Computed values

| Formula | Symmetry | System | Theory | Remark | Result |
|---|---|---|---|---|---|
| a-In–Ga–Zn–O with cation ratio In:Ga:Zn = 1:2:1 | - | O atom (of a hydroxyl; neighbours Ga at 2.05 Å (which has 5 O), Ga at 2.20 Å (4 O), In at 2.40 Å (7 O); H at 0.984 Å; 0.98 Å from the defect) at interstitial H (charge -1; as a hydroxyl; nearest metals Ga at 2.5 Å, Ga at 2.6 Å, Ga at 2.6 Å, Ga at 2.6 Å and In at 2.6 Å) | HSE06 on r²SCAN geometries | such values missed their lab check; a learned potential made the glass; metals trap two of the electrons, and in HSE06 such forms are almost never as stable as charge +1; the sign means little, as η is near 1 | quadrupole coupling C_Q of ¹⁷O 4.78 MHz; field-gradient asymmetry η 0.89 |
| amorphous Al$_{2}$O$_{3}$ surface with an OH density of 7.2 nm⁻² | - | dimethylbis(methylcyclopentadienyl)hafnium adsorbed, in-plane cell area 2.22 nm² | rev-vdW-DF2//r²SCAN+rVV10 | not checked against measurements; includes a surface proton's move; one patch of a glass that a learned potential made; the slab has a lower form | molecular adsorption energy (negative if bound) -0.93 eV |
| gas-phase dissociative ionization e⁻ + Si(NHtBu) → Si⁺ + NHtBu + 2 e⁻ | - | - | PBE0-D3(BJ)//ωB97X-D3(BJ) | not checked against measurements | thermochemical threshold energy at 0 K 12.33 eV |
| Nd-doped polar orthorhombic HfO$_{2}$ (Pca2₁) with Nd on 6.25% of cation sites and charge-compensating vacancies on 1.56% of O sites | - | biaxially strained (0%) (111) film, one Hf$_{30}$Nd$_{2}$O$_{63}$ special quasi-random supercell, monodomain state, direction 1 the long axis and direction 3 the polar axis, with P measured from fluorite | r²SCAN+rVV10 | not checked against measurements | elastic constant C11 376 GPa; elastic constant C22 385 GPa; elastic constant C33 381 GPa; elastic constant C23 127 GPa; elastic constant C13 114 GPa; elastic constant C12 146 GPa |
| Al$_{2}$Ba$_{3}$Sn$_{2}$ | Immm, #71 | relaxed using the r2SCAN functional, a the shortest axis and c the longest | HSE06 + Boltzmann transport with a constant relaxation time | the same calculation in r2SCAN missed its lab check on Hall coefficients for a constant mean free path; the mean Hall coefficient's sign depends on the scattering that is assumed; so anisotropic that a polycrystal's value can lie far from the mean | ordinary weak-field Hall coefficient at 295 K (negative if electron-like) (field along a) 25.5 ×10⁻¹⁰ m³/C; ordinary weak-field Hall coefficient at 295 K (negative if electron-like) (field along b) -13.7 ×10⁻¹⁰ m³/C; ordinary weak-field Hall coefficient at 295 K (negative if electron-like) (field along c) 7.45 ×10⁻¹⁰ m³/C; ordinary weak-field Hall coefficient at 295 K (negative if electron-like) (averaged over directions) 6.40 ×10⁻¹⁰ m³/C |
| gas-phase reaction TaEt5 + NH3 → TaEt4(NH2) + C2H6 | - | - | PBE0-D3(BJ) | not checked against measurements | reaction enthalpy at 298 K -110.3 kJ/mol; reaction entropy at 298 K and 1 bar 27 J/(mol K) |
| polar orthorhombic (Pca21) ZrO2 with Al on 6.25% of the cation sites and compensating vacancies on 1.56% of the O sites | - | clamped to the polar phase's (001) plane at +2% biaxial strain, in its own lowest orientation, one quasi-random Zr30Al2O63 cell | HSE06 on r²SCAN+rVV10 geometries | not checked against measurements; the polar phase is strongly distorted | highest filled level relative to the polar Pca21 film's (aligned at the anions) -0.01 eV; lowest empty level relative to the polar Pca21 film's (aligned at the anions) 0.03 eV |
| the aqueous cleavage of the In-P bond of In(OH)2(H2O)-PH2 (a cluster model of InP) by acetic acid | - | 3 further explicit waters, etchant at 1 mol/L, a path on which the metal first binds the new group | ωB97M-V/SMD//B3LYP-D4 | this method missed its lab check; in ωB97M-V/SMD it lies below a neighboring minimum, so is no barrier from that side; includes the metal's uptake of water; the metal may hold too few waters | Gibbs energy of the fourth transition state relative to the separated reactants (In-P breaks, 25 °C) -2.4 kJ/mol |
| gaseous GaH(OH) | - | name: hydrido(hydroxo)gallium | r²SCAN-D4//ωB97X-D3(BJ) | not checked against measurements | vertical ionization energy 8.41 eV; adiabatic ionization energy 7.42 eV; vertical electron affinity 0.91 eV; adiabatic electron affinity 1.30 eV; anion vertical detachment energy 1.76 eV |
| aqueous reaction between the OH⁻ anion and Si(OH)$_{3}$-F that breaks the Si–F bond | - | with 3 extra explicit water molecules and 1 M etchant, via an associative route | DLPNO-CCSD(T)/CBS//B3LYP-D4 plus ωB97M-V/SMD solvation | this method missed its lab check | Gibbs energy of the reactant complex relative to the separated reactants (25 °C) -24.6 kJ/mol; Gibbs energy of the first transition state relative to the separated reactants (Si-O forms and 2 H transfers, 25 °C) 28.5 kJ/mol; Gibbs energy of the intermediate relative to the separated reactants (adduct, 25 °C) -20.6 kJ/mol; Gibbs energy of the second transition state relative to the separated reactants (Si-F breaks, 25 °C) -8.9 kJ/mol; Gibbs energy of the product complex relative to the separated reactants (25 °C) -36.2 kJ/mol |
| a-InGaZnO$_{4}$ (low density, 5.24 g/cc) | - | O atom (bonded to 3 In and 1 Zn; 3.84 Å from the defect) at an O vacancy (charge 0; the missing O was bonded to 1 In, 1 Ga and 1 Zn; nearest metals Zn at 1.7 Å, In at 1.7 Å, Ga at 2.8 Å, In at 3.1 Å and Ga at 3.3 Å) | LAK on r²SCAN geometries | such values missed their lab check; a learned potential made the glass | quadrupole coupling C_Q of ¹⁷O 2.03 MHz |
| atomic fluorine on the bare IrO$_{2}$(110) surface | - | coverage of 0.83 nm⁻² | rev-vdW-DF2 | the thin slab distorts | shortest bond from adsorbate F to surface Ir 1.91 Å |
| a-In–Ga–Zn–O with cation ratio In:Ga:Zn = 1:3:6 | - | O atom (neighbours Zn at 1.88 Å (which has 3 O), Ga at 1.97 Å (4 O), Zn at 2.04 Å (4 O), Zn at 2.07 Å (4 O); 2.38 Å from the defect) at an O vacancy (charge +2; the missing O was bonded to 1 Ga and 3 Zn; nearest metals Ga at 2.1 Å, Zn at 2.4 Å, Zn at 2.4 Å, Zn at 2.6 Å and Zn at 2.9 Å), 1 eV broadening applied, energy calibrant: measured ZnO peak | LAK with a full core hole on r²SCAN geometries | such values missed their lab check; a learned potential made the glass; includes a lasting rearrangement of the glass | onset of the O K-edge absorption (where the cross-section reaches 0.25 Mb) 532.43 eV; centroid of the O K-edge absorption (over 528 to 548 eV) 538.34 eV; peak energy of the O K-edge absorption (1st of 2 peaks) 534.2 eV; peak energy of the O K-edge absorption (2nd of 2 peaks) 536.8 eV |
| bimolecular gas-phase exchange WOCl$_{4}$ + Zn(C$_{2}$H$_{5}$)$_{2}$ → WO(C$_{2}$H$_{5}$)Cl$_{3}$ + Zn(C$_{2}$H$_{5}$)Cl | - | - | ωB97M-V//ωB97X-D3(BJ) (ωB97X-V for some structures) | - | Eckart tunneling factor at the highest transition state (100 °C) 1; Eckart tunneling factor at the highest transition state (200 °C) 1; Eckart tunneling factor at the highest transition state (300 °C) 1; Eckart tunneling factor at the highest transition state (400 °C) 1 |
| clean monoclinic ZrO$_{2}$(-111) surface | - | N atom (bonded to 2 C and Hf, and to Zr of the surface; one of 2 alike) of intact adsorbed Hf(NMe2)4, surface coverage 0.75 nm⁻² | r²SCAN ΔSCF on r²SCAN+rVV10 geometries | not checked against measurements | core-level N 1s binding-energy shift (relative to N bonded to 2 C and Hf in gaseous Hf(NMe2)4) -0.31 eV; initial-state part of the N 1s shift (relative to N bonded to 2 C and Hf in gaseous Hf(NMe2)4) 0.79 eV; final-state (screening) part of the N 1s shift (relative to N bonded to 2 C and Hf in gaseous Hf(NMe2)4) -1.10 eV |
| gas-phase dissociative ionization e⁻ + GaMe(hfac) → GaMe⁺ + hfac + 2 e⁻ | - | hfac: hexafluoroacetylacetonato | PBE0-D3(BJ)//ωB97X-D3(BJ) | not checked against measurements | thermochemical threshold energy at 0 K 11.12 eV |
| Cu2O(100) with 5.6 bridging OH per nm² (a model of copper's native oxide) | - | reaction CoCp(CO)2 → Co(C5H5)(CO)* + CO (CoCp(CO)2 = dicarbonyl(cyclopentadienyl)cobalt), 1.43 nm² cell | r²SCAN+rVV10 | not checked against measurements; a structure isn't fully relaxed | reaction energy (from the separated reactants to the adsorbed products) 0.18 eV; reaction energy (from the separated reactants to the separated products) 0.92 eV; desorption energy of the gaseous product 0.74 eV |
| TiN(100) + 2.8 H/nm² (adsorbed on the bare surface) | - | 0.71 nm² slab cell | r²SCAN+rVV10 | - | work function 4.44 eV; change in work function from the unmodified surface 1.63 eV |
| an N dangling bond (backed by three Ga) near the interface of Al2O3 on GaN(0001) | - | 1.1 Å into the GaN from interface 2, the N face, (000-1), of GaN against Al2O3, total charge 0, reaction: among the atoms of N• + H2, a step that breaks N-H and forms N-H | DFT-r2SCAN | one path at one site in one model; not checked against measurements | energy of the initial state relative to the neutral dangling bond alone and H2 in the gas 0.27 eV; energy of the final state relative to the neutral dangling bond alone and H2 in the gas 0.27 eV; reaction energy from separated reactants to separated products -0.09 eV |
| GeH(GeH$_{3}$)F-GeH$_{3}$ + HO$_{2}$⁻ reaction (aqueous Ge-Ge oxidation, cluster model of Ge) | - | 3 extra explicit H2O, [etchant] = 1 M, multistep oxidation pathway | PBE0-D3(BJ)/SMD//B3LYP-D4 | this method missed its lab check; the change with temperature is unreliable; ωB97M-V's barriers for Ge and SiGe are far above those from measured etch rates | log10 of the Eyring rate per bond in s⁻¹ (80 °C, 1 mol/L of etchant) 2.0 |
| gas-phase reaction GaH2(NiPr2) → GaH2(NHiPr) + propene | - | - | ωB97M(2)//PBE0-D3(BJ) | not checked against measurements | activation enthalpy at 298 K (one step) 294.1 kJ/mol |
| CH2NH adsorbed on Si-terminated tetragonal WSi2(112) | - | - | optB88-vdW//rev-vdW-DF2 | the same calculation in rev-vdW-DF2 missed its lab check | adsorption energy (negative if bound) -1.83 eV; formation energy (against CH4(g), NH3(g) and H2(g)) 0.51 eV |
| RhCl2 adsorbed on the Rh (111) facet | - | - | optB88-vdW//rev-vdW-DF2 | the same calculation in rev-vdW-DF2 missed its lab check | formation energy (against Rh(s), HCl(g) and H2(g)) -1.37 eV |
| SiCl$_{3}$F adsorbed on the Si-terminated Mo$_{3}$Si(110) surface | - | - | r²SCAN+rVV10//rev-vdW-DF2 | the same calculation in rev-vdW-DF2 missed its lab check | adsorption energy (negative if bound) -0.45 eV; formation energy (against HF(g), SiH4(g), HCl(g) and H2(g)) -4.32 eV |
| a-In–Ga–Zn–O with cation ratio In:Ga:Zn = 4:1:1 | - | O vacancy (charge +1; the missing O was bonded to 1 In, 1 Ga and 2 Zn; nearest metals Ga at 1.8 Å, In at 2.3 Å, Zn at 2.3 Å, Zn at 2.5 Å and Zn at 3.4 Å) | LAK on r²SCAN geometries | not checked against measurements; a learned potential made the glass; it may ionize in a larger cell; this form is never the stable one in HSE06 | standard deviation of the whole ESR pattern from In, Ga and H hyperfine splittings 68.0 mT; standard deviation of the whole ESR pattern from In, Ga and H hyperfine splittings (without the nucleus that adds most) 24.1 mT; participation ratio of the spin (as a share of a cell of about 170 atoms) 0.045 |
| Si | - | $\mathrm{Pd_{i}}$, q = 0 | DFT-r2SCAN | such values missed their lab check; one k-point can split like atoms by about 0.3 eV; the frozen core may make Si's shifts 10 to 20% too large | initial-state Si 2p binding-energy shift from the perfect crystal (one atom 2.4 Å from the defect's centre) 0.13 eV; initial-state Si 2p binding-energy shift from the perfect crystal (mean over 3 atoms 2.5 Å from the defect's centre) 0.13 eV; initial-state Si 2p binding-energy shift from the perfect crystal (mean over 3 atoms 2.7 Å from the defect's centre) 0.11 eV; initial-state Si 2p binding-energy shift from the perfect crystal (mean over 3 atoms 2.8 Å from the defect's centre) 0.10 eV; initial-state Si 2p binding-energy shift from the perfect crystal (mean over 5 atoms 4.5 Å from the defect's centre) 0.00 eV |
| N$_{2}$ on Mo(110) | - | - | detailed balance with unit sticking on r²SCAN+rVV10//rev-vdW-DF2 | the same calculation in rev-vdW-DF2 missed its lab check on binding energies | log10 of the desorption rate constant in s⁻¹ (200 °C) -2.6; log10 of the desorption rate constant in s⁻¹ (300 °C) 0.7; log10 of the desorption rate constant in s⁻¹ (400 °C) 3.0 |
| reactant complex of the gas-phase ligand exchange AlH(CH3)2 + AlH3 → AlH2(CH3) + AlH2(CH3) | - | in the singlet electronic state | r²SCAN-D4//ωB97X-D3(BJ) | not checked against measurements | enthalpy at 298 K relative to the separated reactants -157.7 kJ/mol |
| 4H-CSi | - | $\mathrm{P_{i}}$, at the lowest point of the migration energy curve | DFT-r2SCAN | a rival form or path lies close; not checked against measurements | lowest principal value of the elastic dipole (positive if it expands the crystal) (charge -1, Fermi level at the valence band top) 24.4 eV; middle principal value of the elastic dipole (positive if it expands the crystal) (charge -1, Fermi level at the valence band top) 34.0 eV; highest principal value of the elastic dipole (positive if it expands the crystal) (charge -1, Fermi level at the valence band top) 40.7 eV |
| beta-Ga2O3 | C2/m | Rh on Ga's site, on the 4i site with 6 O neighbours at a mean 2.00 Å | DFT-HSE06 | - | distance from the Rh atom to its nearest neighbour, O (charge +2) 1.90 Å; displacement of the Rh atom from the lattice site (charge +2) 0.05 Å; distance from the Rh atom to its nearest neighbour, O (charge +1) 1.93 Å; displacement of the Rh atom from the lattice site (charge +1) 0.07 Å; distance from the Rh atom to its nearest neighbour, O (charge 0) 2.01 Å; displacement of the Rh atom from the lattice site (charge 0) 0.09 Å |
| (2,4-dimethylpentadienyl)(ethylcyclopentadienyl)ruthenium adsorbed on bare α-MoO3(010) | - | adsorbed without dissociation, 0.77/nm² | HSE06-D3//r²SCAN+rVV10 | not checked against measurements; the program warned about an electronic state; electrons probably enter the slab's conduction band, so it's sensitive to the cell and method | adsorption energy (negative if bound) -0.49 eV |
| vacant N site near the interface of SiO$_{2}$ on both polar faces of GaN | - | SiO$_{2}$/GaN interface 1, gallium-polar (0001) orientation of the GaN, 1.3 Å into the GaN | TASK | one site in one model; one charge is only metastable; the same calculation in HSE06 missed its lab check | transition level above valence band of GaN (-2/-3) 3.75 eV |